DFT results

| compound | space group | system | theory | remark | result |
|---|---|---|---|---|---|
| rhombohedral LaAlO3 | R-3c | Co migration by the interstitial mechanism, path: the lowest for long-range travel, charge 0 | HSE06 hybrid DFT | not checked against measurements | migration barrier 1.41 eV |
| amorphous In-Ga-Zn oxide (In:Ga:Zn = 3:2:1) | - | O atom (neighbours Ga at 1.84 Å (which has 4 O), Zn at 1.91 Å (4 O), Zn at 1.92 Å (5 O)), defect-free, quenched sample 4, 1 eV broadening, energy scale calibrated to ZnO's measured peak | r2SCAN with half a core hole | such values missed their lab check; a learned potential made the glass | oxygen K-edge photoabsorption onset (defined by σ reaching 0.25 Mb) 532.35 eV; intensity-weighted mean energy of the O K-edge absorption (528–548 eV) 538.99 eV; O K-edge NEXAFS peak position (1st of 3) 535.2 eV; O K-edge XAS peak position (peak 2 of 3) 537.8 eV; position of the 3rd of 3 oxygen K-edge X-ray absorption peaks 542.7 eV |
| baddeleyite-type HfO2 | - | Lu_Hf-W_Hf associate, charge -1, spin 1, about C1 symmetry, nucleus: Lu with 7 O at 2.15 to 2.35 Å, part of the defect, 3.3 Å from the atom with the most spin | DD-PBE0 on HSE06 geometries | - | net unpaired spin inside the atomic Voronoi polyhedron 0.001 electrons |
| sapphire (Al2O3) | - | La_Al-Y_Al associate, charge -1, spin 1/2, about C1 symmetry, nucleus: Al with 6 O at 1.80 to 1.99 Å, 4.72 Å from the atom with the most spin | DD-PBE0 on HSE06 geometries | the isotropic part lacks core polarization | ²⁷Al Fermi contact coupling A_iso 47.0 MHz; b(²⁷Al) = (A∥ − A_iso)/2 1.60 MHz |
| alpha-quartz SiO2 | - | Mg_Si-Li_i associate, charge -1, atom: Li with 4 O at 1.86 to 2.06 Å, part of the defect | r2SCAN ΔSCF | such values missed their lab check, which had only other elements | Li 1s BE shift referenced to the Li_i defect with charge +1 -3.03 eV; initial-state term of ΔEB(Li 1s) (reference: interstitial Li, defect charge +1) -2.95 eV; final-state screening term in ΔEB(Li 1s) relative to Li_i(q = +1) -0.08 eV |
| β-Si3N4(0001) surface with 6.0 NH2/nm² and 6.0 NH/nm² | - | reaction N-H* + In(NMe2)3 → N-In(NMe2)2* + HNMe2 (first ligand exchange), 1.50 nm² surface cell | HSE06-D3(BJ)//r2SCAN+rVV10 | - | energy of the slab's lowest unoccupied state relative to the vacuum level after reaction and removal of any gas-phase product -1.02 eV |
| hydroxylated anatase TiO2(001), with 4.7 terminal OH per nm² | - | surface Ti atom (bonded to 6 O; 1.5 Å below the adsorbate-free surface's top heavy atom; Ti-O 1.83 to 2.18 Å) beside intact adsorbed ZrCl4, coverage 0.78 per nm² | r2SCAN on r2SCAN+rVV10 geometries | the real surface's full reconstruction is left out; less sure, as electrons probably drifted into a level that the hole pulls down | final-state Bader charge of Ti, including the core-hole charge 2.10 e |
| clean Al(111) surface | - | surface Al atom (bonded to 8 Al, and to O of the adsorbate; 0.1 Å above the adsorbate-free surface's top heavy atom; one of 2 alike) beside the adsorbed product of the step H2O → OH* + H* (H2O dissociates at a bond to H), adsorption density 0.91 nm⁻² | r2SCAN+rVV10 | the product may have lower forms | shortest Al–Al bond 2.72 Å; Al-Al bond length (max) 2.91 Å; Al(surface)-O(adsorbate) bond distance 1.88 Å |